Within r2SCAN shifted to the HSE06 gap, Tl2CrHf2S6 (C2/m) is found to have a principal refractive index at 589 nm (3° from a) of 2.09, a refractive index along the b axis at 589 nm of 2.41 and a refractive index approximately perpendicular to (001) at a wavelength of 589 nm of 2.64.
Within r2SCAN shifted to the HSE06 gap, trigonal Ac2H2SeS (P-3m1) is found to have an ordinary index no at 589 nm (E ⊥ c) of 2.57 and a c-axis refractive index at 589 nm of 2.53.
trigonal Na2RhCuH6 (P-3m1) was studied in r2SCAN shifted to the HSE06 gap, where its ordinary index no at 589 nm (E ⊥ c) equals 2.01 and its c-axis refractive index at 589 nm equals 2.83.
monoclinic C4H8CrO5 (C2/c) was studied in r2SCAN+U+rVV10 shifted to the HSE06 gap, where its principal refractive index at 589 nm (55° from a) equals 1.57, its refractive index along the b axis at 589 nm equals 1.62 and its refractive index at 28° from [001] at a wavelength of 589 nm equals 1.70.
hexagonal hafnium disulfide (P63/mmc) was studied in r2SCAN+rVV10 shifted to the HSE06 gap, where its ordinary index no at 589 nm (E ⊥ c) equals 3.08 and its c-axis refractive index at 589 nm equals 2.62. Experiment gives HfS2 (P-3m1) a refractive index of 2.49.
AgHgBr2Cl (P21/m) was studied in r2SCAN+rVV10 shifted to the HSE06 gap, where its refractive index at 12° from [001] at a wavelength of 589 nm equals 2.07, its refractive index along the b axis at 589 nm equals 2.13 and its principal refractive index at 589 nm (34° from a) equals 2.68.
Within r2SCAN shifted to the HSE06 gap + spin-orbit coupling, orthorhombic CsTlCu2I4 (I222) is found to have an index of refraction for a-polarized light (589 nm) of 2.22, a refractive index along the b axis at 589 nm of 2.15 and a c-axis refractive index at 589 nm of 2.14.
tetragonal NaAgSe (P4/nmm) was studied in r2SCAN shifted to the HSE06 gap, where its ordinary index no at 589 nm (E ⊥ c) equals 2.58 and its c-axis refractive index at 589 nm equals 2.95.
monoclinic SrCaSn (P21/m) was studied in r2SCAN shifted to the HSE06 gap, where its principal refractive index at 589 nm (43° from a) equals 4.40, its refractive index along the b axis at 589 nm equals 3.78 and its refractive index at 43° from [001] at a wavelength of 589 nm equals 4.70.
orthorhombic Ba5SiBi2 (Pnma) was studied in r2SCAN shifted to the HSE06 gap + spin-orbit coupling, where its index of refraction for a-polarized light (589 nm) equals 3.46, its refractive index along the b axis at 589 nm equals 3.00 and its c-axis refractive index at 589 nm equals 3.14.
Within r2SCAN+U shifted to the HSE06 gap, rhombohedral Pr3Mn2Sb3O14 (R-3m) is found to have an ordinary index no at 589 nm (E ⊥ c) of 2.02 and a c-axis refractive index at 589 nm of 2.03.
Within r2SCAN+rVV10 shifted to the HSE06 gap, Rb2AsH (Cmcm) is found to have an index of refraction for a-polarized light (589 nm) of 2.47, a refractive index along the b axis at 589 nm of 1.95 and a c-axis refractive index at 589 nm of 2.47.
Within r2SCAN+rVV10 shifted to the HSE06 gap, triclinic C22H34Co2N2O20 (P-1) is found to have a principal refractive index at 589 nm (27° from a) of 1.49, a refractive index at 50° from [001] at a wavelength of 589 nm of 1.75 and a n (λ = 589 nm, E at 29° to b) of 1.76.
Tl2SrO4 (Pnma) was studied in r2SCAN shifted to the HSE06 gap, where its index of refraction for a-polarized light (589 nm) equals 2.64, its refractive index along the b axis at 589 nm equals 2.54 and its c-axis refractive index at 589 nm equals 2.62.
Within r2SCAN+U+rVV10 shifted to the HSE06 gap, trigonal TlPbVBr6 (P312) is found to have an ordinary index no at 589 nm (E ⊥ c) of 2.54 and a c-axis refractive index at 589 nm of 2.12.
Within r2SCAN+rVV10 shifted to the HSE06 gap, monoclinic KAlSe2 (C2/c) is found to have a refractive index along the b axis at 589 nm of 2.08, a RI (589 nm, ⊥ bc plane) of 2.10 and a c-axis refractive index at 589 nm of 2.19.